Simulation summary

Calculations on an O vacancy near the interface of La-doped HfO2/SiO2 on Si(001) (1.8 Å into the amorphous HfO2 from interface 2, the first interface of SiO2 with HfO2, total charge +1, reaction: H in the O vacancy → the vacancy + H on a nearby anion) with r2SCAN + transition-state theory with a kT/h prefactor (remark: one path at one site in one model; not checked against measurements) yield a log10 of the zero-point-corrected forward rate per second (at 125 °C) of -27.1 and a log10 of the zero-point-corrected forward rate per second (at 400 °C) of -10.5.
Calculations on a Si dangling bond (O_3≡Si•) near the nitrided SiO2/Si(110) interface (6.1 Å into the amorphous SiO2 from interface 1, total charge 0, reaction: Si• + H2 → Si-H + H) with HISS + transition-state theory with a kT/h prefactor (remark: one path at one site in one model; the same calculation in HSE06 missed its lab check) yield a log10 of the zero-point-corrected forward rate per second (at 125 °C) of 8.4, a log10 of the zero-point-corrected forward rate per second (at 400 °C) of 10.5, a log10 of the zero-point-corrected reverse rate per second (at 125 °C) of 11.0 and a log10 of the zero-point-corrected reverse rate per second (at 400 °C) of 12.0.
With RPBE + transition-state theory with a kT/h prefactor, we obtain for a •N≡Ga3 center near the SiO2 interface with polar GaN surfaces (1.0 Å into the GaN from interface 2, the N face, (000-1), of GaN against SiO2, total charge 0, reaction: N• + H2 → N-H + H) (remark: one path at one site in one model; the reactants have a lower arrangement; not checked against measurements) a log10 of the zero-point-corrected forward rate per second (at 125 °C) of 10.5 and a log10 of the zero-point-corrected forward rate per second (at 400 °C) of 11.7.
With HSE06+D3(BJ) + transition-state theory with a kT/h prefactor, we obtain for V_S near the a-HfO2/1L-MoS2 interface (1.5 Å into the monolayer MoS2 from interface 1, total charge 0, reaction: the S vacancy + H2 → 2 H on its cations) (remark: one path at one site in one model; a lower spin state wasn't relaxed; not checked against measurements) a log10 of the zero-point-corrected forward rate per second (at 125 °C) of 8.8, a log10 of the zero-point-corrected forward rate per second (at 400 °C) of 10.7, a log10 of the zero-point-corrected reverse rate per second (at 125 °C) of 0.5 and a log10 of the zero-point-corrected reverse rate per second (at 400 °C) of 5.8.
Calculations on regular Al-O bond near the a-HfO2/a-Al2O3 interface (1.3 Å into the amorphous Al2O3 from interface 1, total charge 0, reaction: Al-O + H2 → Al-H + H-O) with r2SCAN+rVV10 + transition-state theory with a kT/h prefactor (remark: one path at one site in one model; the bonds that change differ from those named; not checked against measurements) yield a log10 of the zero-point-corrected forward rate per second (at 125 °C) of -3.7, a log10 of the zero-point-corrected forward rate per second (at 400 °C) of 3.3, a log10 of the zero-point-corrected reverse rate per second (at 125 °C) of 9.8 and a log10 of the zero-point-corrected reverse rate per second (at 400 °C) of 11.3.
Calculations on regular Al-O bond near the a-ZrO2/a-Al2O3 interface (1.0 Å into the amorphous Al2O3 from interface 1, total charge 0, reaction: among the atoms of Al-O + HF, a step that breaks Zr-F, Zr-F, O-Al, O-H and Al-O and forms O-H, Al-F and Al-F) with HSE06 + transition-state theory with a kT/h prefactor (remark: one path at one site in one model; a more direct path may be much lower; an end point may not be fully relaxed; not checked against measurements) yield a log10 of the zero-point-corrected forward rate per second (at 125 °C) of -4.0, a log10 of the zero-point-corrected forward rate per second (at 400 °C) of 3.1, a log10 of the zero-point-corrected reverse rate per second (at 125 °C) of -6.8 and a log10 of the zero-point-corrected reverse rate per second (at 400 °C) of 1.5.
With r2SCAN + transition-state theory with a kT/h prefactor, we obtain for O-vacancy defect near the interface of an amorphous Al2O3 film on amorphous InGa3Zn2O8 (2.6 Å into the amorphous InGa3Zn2O8 from interface 1, total charge +2, reaction: H in the O vacancy + H on a nearby anion → the vacancy + H2) (remark: one path at one site in one model; may include a change elsewhere in the stack; not checked against measurements) a log10 of the zero-point-corrected forward rate per second (at 125 °C) of 6.4 and a log10 of the zero-point-corrected forward rate per second (at 400 °C) of 9.3.
With r2SCAN+rVV10 + transition-state theory with a kT/h prefactor, we obtain for Si dangling bond (Ge, O, Si back bonds) near the interface in HfO2/SiO2/Si0.75Ge0.25(001) strained to match Si (0.6 Å into the Si0.75Ge0.25 from interface 1, the upper (001) face of Si0.75Ge0.25 against SiO2, total charge 0, reaction: Si• + H2 → Si-H + H) (remark: one path at one site in one model; the released atom ends up bonded, not free; the same calculation in HSE06 missed its lab check) a log10 of the zero-point-corrected forward rate per second (at 125 °C) of 4.1 and a log10 of the zero-point-corrected forward rate per second (at 400 °C) of 7.9.
With HSE06 + transition-state theory with a kT/h prefactor, we obtain for near-interface V_O, monoclinic HfO2(001) on amorphous SiO2 (5.9 Å into the monoclinic HfO2 from interface 1, total charge +2, reaction: H in the O vacancy + H on a nearby anion → the vacancy + H2) (remark: one path at one site in one model; the reactants have a lower arrangement; not checked against measurements) a log10 of the zero-point-corrected forward rate per second (at 125 °C) of 1.8 and a log10 of the zero-point-corrected forward rate per second (at 400 °C) of 6.6.
Calculations on an O vacancy near the interface of amorphous Al2O3 on amorphous InGaZn4O7 (1.4 Å into the amorphous InGaZn4O7 from interface 2, total charge 0, reaction: the O vacancy + H2 → 2 H on its cations) with HISS + transition-state theory with a kT/h prefactor (remark: one path at one site in one model; the reactants have a lower arrangement; not checked against measurements) yield a log10 of the zero-point-corrected forward rate per second (at 125 °C) of 8.6 and a log10 of the zero-point-corrected forward rate per second (at 400 °C) of 10.6.
With HISS + transition-state theory with a kT/h prefactor, we obtain for a vacant O site near the interface of amorphous Al2O3 on bixbyite-phase In2O3(001) (7.3 Å into the bixbyite In2O3 from interface 1, total charge +2, reaction: H in the O vacancy + H on a nearby anion → the vacancy + H2) (remark: one path at one site in one model; may include a change elsewhere in the stack; not checked against measurements) a log10 of the zero-point-corrected forward rate per second (at 125 °C) of 3.5 and a log10 of the zero-point-corrected forward rate per second (at 400 °C) of 7.6.
With HSE06 + transition-state theory with a kT/h prefactor, we obtain for O-vacancy defect near the interface of an amorphous Al2O3 film on amorphous In3GaZn2O8 (1.7 Å into the amorphous In3GaZn2O8 from interface 2, total charge 0, reaction: the O vacancy + H2 → 2 H on its cations) (remark: one path at one site in one model; an end point may not be fully relaxed; not checked against measurements) a log10 of the zero-point-corrected forward rate per second (at 125 °C) of 0.3, a log10 of the zero-point-corrected forward rate per second (at 400 °C) of 5.7, a log10 of the zero-point-corrected reverse rate per second (at 125 °C) of -0.2 and a log10 of the zero-point-corrected reverse rate per second (at 400 °C) of 5.4.
With LC-ωPBE + transition-state theory with a kT/h prefactor, we obtain for a Si dangling bond (backed by two Si and one Ge, a centre of the Pb family) near the interface of SiO2 on Si0.75Ge0.25(001) pseudomorphic to Si (0.9 Å into the Si0.75Ge0.25 from interface 1, total charge 0, reaction: Si• + HF → Si-F + H) (remark: one path at one site in one model; the released atom ends up bonded, not free; not checked against measurements) a log10 of the zero-point-corrected forward rate per second (at 125 °C) of -7.1 and a log10 of the zero-point-corrected forward rate per second (at 400 °C) of 1.3.
Calculations on an O vacancy near the interface of amorphous HfO2 on amorphous InGa3Zn2O8 (0.7 Å into the amorphous InGa3Zn2O8 from interface 2, total charge +2, reaction: H in the O vacancy + H on a nearby anion → the vacancy + H2) with r2SCAN + transition-state theory with a kT/h prefactor (remark: one path at one site in one model; the reactants have a lower arrangement; the start differs between HSE06 and r2SCAN; not checked against measurements) yield a log10 of the zero-point-corrected forward rate per second (at 125 °C) of 9.7 and a log10 of the zero-point-corrected forward rate per second (at 400 °C) of 11.2.
With RPBE + transition-state theory with a kT/h prefactor, we obtain for a Ge dangling bond (backed by two Ge and one Si) near the interface of SiO2 on relaxed Si0.25Ge0.75(001) (0.5 Å into the Si0.25Ge0.75 from interface 2, total charge 0, reaction: Ge-H → bare Ge + H in a nearby bond) (remark: one path at one site in one model; the same calculation in HSE06 missed its lab check) a log10 of the zero-point-corrected forward rate per second (at 125 °C) of -12.3 and a log10 of the zero-point-corrected forward rate per second (at 400 °C) of -1.8.
With HISS + transition-state theory with a kT/h prefactor, we obtain for an N vacancy near the interface of Si3N4 on polar GaN surfaces (1.5 Å into the amorphous Si3N4 from interface 1, the Ga face, (0001), of GaN against Si3N4, total charge +1, reaction: the N vacancy + H2 → 2 H on its cations) (remark: one path at one site in one model; the bonds that change differ from those named; not checked against measurements) a log10 of the zero-point-corrected forward rate per second (at 125 °C) of 5.1, a log10 of the zero-point-corrected forward rate per second (at 400 °C) of 8.5, a log10 of the zero-point-corrected reverse rate per second (at 125 °C) of 0.6 and a log10 of the zero-point-corrected reverse rate per second (at 400 °C) of 5.8.
With HISS + transition-state theory with a kT/h prefactor, we obtain for an O vacancy near the interface of amorphous HfO2 on amorphous In2O3 (6.5 Å into the amorphous In2O3 from interface 1, total charge +1, reaction: H in the O vacancy → the vacancy + H on a nearby anion) (remark: one path at one site in one model; not checked against measurements) a log10 of the zero-point-corrected forward rate per second (at 125 °C) of -13.8, a log10 of the zero-point-corrected forward rate per second (at 400 °C) of -2.6, a log10 of the zero-point-corrected reverse rate per second (at 125 °C) of -1.3 and a log10 of the zero-point-corrected reverse rate per second (at 400 °C) of 4.7.
With RPBE + transition-state theory with a kT/h prefactor, we obtain for O vacancy in the vicinity of the a-InGaZnO4/a-SiO2 interface (model no. 2) (5.4 Å into the amorphous SiO2 from interface 1, total charge 0, reaction: Si-Si + H2S → Si-SH + H-Si) (remark: one path at one site in one model; an end point may not be fully relaxed; more than one step, with one saddle converged; the path dips below its start; not checked against measurements) a log10 of the zero-point-corrected forward rate per second (at 125 °C) of -9.3 and a log10 of the zero-point-corrected forward rate per second (at 400 °C) of 0.0.
Calculations on V_O near the interface of Al2O3 with cation-terminated In0.5Ga0.5As(001) (0.1 Å into the In0.5Ga0.5As from interface 1, the upper cation-terminated (001) face of In0.5Ga0.5As against Al2O3, total charge 0, reaction: the O vacancy + H2 → 2 H on its cations) with HISS + transition-state theory with a kT/h prefactor (remark: one path at one site in one model; an end point may not be fully relaxed; not checked against measurements) yield a log10 of the zero-point-corrected forward rate per second (at 125 °C) of -14.1, a log10 of the zero-point-corrected forward rate per second (at 400 °C) of -2.8, a log10 of the zero-point-corrected reverse rate per second (at 125 °C) of 1.2 and a log10 of the zero-point-corrected reverse rate per second (at 400 °C) of 6.2.
With r2SCAN+rVV10 + transition-state theory with a kT/h prefactor, we obtain for a dangling bond of Si3≡Si• type near the Si(001)/Al2O3 interface (0.9 Å into the Si from interface 1, the upper (001) face of Si against Al2O3, total charge 0, reaction: Si-H + H2O → Si-OH + H2) (remark: one path at one site in one model; a route with other bond changes is lower; not checked against measurements) a log10 of the zero-point-corrected forward rate per second (at 125 °C) of -5.4, a log10 of the zero-point-corrected forward rate per second (at 400 °C) of 2.3, a log10 of the zero-point-corrected reverse rate per second (at 125 °C) of -10.6 and a log10 of the zero-point-corrected reverse rate per second (at 400 °C) of -0.7.
With HSE06 + transition-state theory with a kT/h prefactor, we obtain for a Si dangling bond (backed by two Si and one Ge, a centre of the Pb family) near the interface of SiO2 on Si0.5Ge0.5(001) pseudomorphic to Si (0.9 Å into the Si0.5Ge0.5 from interface 1, total charge +1, reaction: Si-H + H in a bond of the channel → bare Si + H2) (remark: one path at one site in one model; this method missed its lab check) a log10 of the zero-point-corrected forward rate per second (at 125 °C) of -3.2, a log10 of the zero-point-corrected forward rate per second (at 400 °C) of 3.6, a log10 of the zero-point-corrected reverse rate per second (at 125 °C) of 3.7 and a log10 of the zero-point-corrected reverse rate per second (at 400 °C) of 7.7.
With HSE06 + transition-state theory with a kT/h prefactor, we obtain for regular Hf-O bond near the a-HfO2/a-InGaZnO4 interface (2.3 Å into the amorphous HfO2 from interface 1, total charge 0, reaction: Hf-O + H2 → Hf-H + H-O) (remark: one path at one site in one model; not checked against measurements) a log10 of the zero-point-corrected forward rate per second (at 125 °C) of 9.3, a log10 of the zero-point-corrected forward rate per second (at 400 °C) of 11.0, a log10 of the zero-point-corrected reverse rate per second (at 125 °C) of 8.8 and a log10 of the zero-point-corrected reverse rate per second (at 400 °C) of 10.7.
With RPBE + transition-state theory with a kT/h prefactor, we obtain for regular Si–Si pair bond in the near-interface region of Si4O5N2 on Si(001) (0.1 Å into the amorphous Si4O5N2 from interface 2, total charge 0, reaction: Si-Si + H2 → Si-H + H-Si) (remark: one path at one site in one model; more than one step, with one saddle converged; not checked against measurements) a log10 of the zero-point-corrected forward rate per second (at 125 °C) of -11.2, a log10 of the zero-point-corrected forward rate per second (at 400 °C) of -1.1, a log10 of the zero-point-corrected reverse rate per second (at 125 °C) of 3.9 and a log10 of the zero-point-corrected reverse rate per second (at 400 °C) of 7.8.
With r2SCAN+rVV10 + transition-state theory with a kT/h prefactor, we obtain for a regular Ge-Ge bond near the interface of nitrided GeO2 on Ge(001) (1.1 Å into the Ge from interface 2, total charge 0, reaction: Ge-Ge + H2 → Ge-H + H-Ge) (remark: one path at one site in one model; not checked against measurements) a log10 of the zero-point-corrected forward rate per second (at 125 °C) of -18.6, a log10 of the zero-point-corrected forward rate per second (at 400 °C) of -5.5, a log10 of the zero-point-corrected reverse rate per second (at 125 °C) of -8.0 and a log10 of the zero-point-corrected reverse rate per second (at 400 °C) of 0.8.
Calculations on a C dangling bond (backed by three Si) near the interface of SiO2 on the polar faces of 4H-SiC (0.8 Å into the 4H-SiC from interface 2, the C face, (000-1), of 4H-SiC against SiO2, total charge 0, reaction: C-H + H′2 → C-H′ + HH′) with r2SCAN+rVV10 + transition-state theory with a kT/h prefactor (remark: one path at one site in one model; the same calculation in HSE06 missed its lab check) yield a log10 of the zero-point-corrected forward rate per second (at 125 °C) of -31.8, a log10 of the zero-point-corrected forward rate per second (at 400 °C) of -13.3, a log10 of the zero-point-corrected reverse rate per second (at 125 °C) of -31.8 and a log10 of the zero-point-corrected reverse rate per second (at 400 °C) of -13.3.
With HSE06 + transition-state theory with a kT/h prefactor, we obtain for an O vacancy near the interface of amorphous HfO2 on amorphous In3GaZn2O8 (2.0 Å into the amorphous In3GaZn2O8 from interface 2, total charge +1, reaction: H in the O vacancy → the vacancy + H on a nearby anion) (remark: one path at one site in one model; may include a change elsewhere in the stack; not checked against measurements) a log10 of the zero-point-corrected forward rate per second (at 125 °C) of -4.4, a log10 of the zero-point-corrected forward rate per second (at 400 °C) of 2.9, a log10 of the zero-point-corrected reverse rate per second (at 125 °C) of 0.7 and a log10 of the zero-point-corrected reverse rate per second (at 400 °C) of 5.9.
With RPBE + transition-state theory with a kT/h prefactor, we obtain for near-interface Ge dangling bond (back bonds: 2 Ge, 1 O) in SiO2 on Ge(001) (0.6 Å into the Ge from interface 1, total charge 0, reaction: Ge• + H2 → Ge-H + H) (remark: one path at one site in one model; the released atom ends up bonded, not free; not checked against measurements) a log10 of the zero-point-corrected forward rate per second (at 125 °C) of 4.7 and a log10 of the zero-point-corrected forward rate per second (at 400 °C) of 8.3.
With r2SCAN + transition-state theory with a kT/h prefactor, we obtain for an O vacancy in the interfacial region between Al2O3 and the Ga-terminated GaAs(001) substrate (0.1 Å into the amorphous Al2O3 from interface 1, the upper cation-terminated (001) face of GaAs against Al2O3, total charge +1, reaction: H in the O vacancy → the vacancy + H on a nearby anion) (remark: one path at one site in one model; not checked against measurements) a log10 of the zero-point-corrected forward rate per second (at 125 °C) of -4.4 and a log10 of the zero-point-corrected forward rate per second (at 400 °C) of 2.9.
With r2SCAN + transition-state theory with a kT/h prefactor, we obtain for the near-interface indium dangling bond (backed by two phosphorus atoms and one oxygen atom) in a stack of HfO2 on indium-terminated InP(001) (0.9 Å into the InP from interface 2, the lower cation-terminated (001) face of InP against HfO2, total charge +1, reaction: In-H + H in a bond of the channel → bare In + H2) (remark: one path at one site in one model; the bonds that change differ from those named; the reactants have a lower arrangement; not checked against measurements) a log10 of the zero-point-corrected forward rate per second (at 125 °C) of 9.2 and a log10 of the zero-point-corrected forward rate per second (at 400 °C) of 10.9.
With HISS + transition-state theory with a kT/h prefactor, we obtain for a near-interface Ga dangling bond backed by three N, SiO2 on the polar faces of Al0.25Ga0.75N (0.6 Å into the Al0.25Ga0.75N from interface 1, the metal face, (0001), of Al0.25Ga0.75N against SiO2, total charge 0, reaction: Ga• + H2 → Ga-H + H) (remark: one path at one site in one model; the H2 is bound to the site; the released atom ends up bonded, not free; not checked against measurements) a log10 of the zero-point-corrected forward rate per second (at 125 °C) of -2.4, a log10 of the zero-point-corrected forward rate per second (at 400 °C) of 4.1, a log10 of the zero-point-corrected reverse rate per second (at 125 °C) of -0.7 and a log10 of the zero-point-corrected reverse rate per second (at 400 °C) of 5.1.
Calculations on an O vacancy near the interface of amorphous Al2O3 on ZnO(11-20) (2.3 Å into the ZnO from interface 1, total charge +1, reaction: H in the O vacancy → the vacancy + H on a nearby anion) with r2SCAN + transition-state theory with a kT/h prefactor (remark: one path at one site in one model; not checked against measurements) yield a log10 of the zero-point-corrected forward rate per second (at 125 °C) of -5.8 and a log10 of the zero-point-corrected forward rate per second (at 400 °C) of 2.1.
Calculations on an N vacancy near the interface of Si3N4 on the polar faces of Al0.25Ga0.75N (3.4 Å into the amorphous Si3N4 from interface 1, the metal face, (0001), of Al0.25Ga0.75N against Si3N4, total charge +2, reaction: H in the N vacancy → the vacancy + H on a nearby anion) with r2SCAN + transition-state theory with a kT/h prefactor (remark: one path at one site in one model; not checked against measurements) yield a log10 of the zero-point-corrected forward rate per second (at 125 °C) of -4.8, a log10 of the zero-point-corrected forward rate per second (at 400 °C) of 2.7, a log10 of the zero-point-corrected reverse rate per second (at 125 °C) of -7.3 and a log10 of the zero-point-corrected reverse rate per second (at 400 °C) of 1.2.